NiFr2H4 (space group I4/mmm), at 3 GPa by r²SCAN+rVV10 => average volume per atom 20.0 A^3/atom